First-principles data

crystal, symmetry, case, theory, result
MgH4O2I2, C2/m, "S substitutional on I, 1 out of 6", HSE06, length of lattice vector a 10.13 Å; lattice constant b 8.877 Å; c 4.198 Å; average nearest-neighbor distance at the 2-coordinate dopant site 2.562 Å; change in cell volume per atom -2.752 %
B2 CoAl, -, "Cu substitutional on Co, 1 out of 16", r²SCAN, length of lattice vector a 2.832 Å; average nearest-neighbor distance at the 8-coordinate dopant site 2.479 Å; change in cell volume per atom 0.919 %
cadmium tin selenide (Cd5Sn3Se8), R-3m, -, r²SCAN, length of lattice vector a 8.236 Å; c 20.07 Å
wurtzite-derived MgGeN2, -, "Mn substitutional on Ge, 1 out of 8", r²SCAN, length of lattice vector a 5.527 Å; lattice constant b 6.610 Å; c 5.144 Å; average nearest-neighbor distance at the 4-coordinate dopant site 1.870 Å; change in cell volume per atom 0.088 %